## HfO2:Mg (Pca2₁, 6.25% cation-site substitution, 3.12% of O sites vacant for charge balance), ε_biax = -2%, (111) film, one Hf30Mg2O62 SQS, monodomain, axes: 1 long, 3 along P (P = 0 in fluorite)
DFT (r2SCAN) results
remark: not checked against measurements
effective piezoelectric coefficient d33,f of a clamped film along the film normal: -3.11 pm/V